DFT results

hybrid DFT (HSE06) predicts that Cs2BeSiO4 (F-43m) has a theoretical direct band gap of 7.43 eV.